{"formula": "TaPt2", "sg": "Cmcm", "case": "axes c < b < a", "xc": "r2SCAN + Boltzmann transport with electron-phonon scattering", "remark": "this method missed its lab check", "phonon-limited electrical resistivity along a at 295 K [micro-ohm cm]": 27.1, "electron-phonon resistivity at 295 K along [010] [micro-ohm cm]": 22.1, "ρ_ph along the c axis at 295 K [micro-ohm cm]": 19.7, "phonon-limited resistivity 3/Tr(σ) at 295 K [micro-ohm cm]": 22.6, "phonon-limited electron mean free path at 295 K, calculated as ρλ divided by the phonon-limited resistivity [nm]": 7.00}
{"formula": "211 MAX phase vanadium aluminum carbide", "xc": "r2SCAN + Boltzmann transport", "remark": "this method missed its lab check", "phonon-limited electrical resistivity along a at 295 K [micro-ohm cm]": 13.9, "ρ_ph along the c axis at 295 K [micro-ohm cm]": 60.8, "directionally averaged electron-phonon resistivity at 295 K [micro-ohm cm]": 18.7}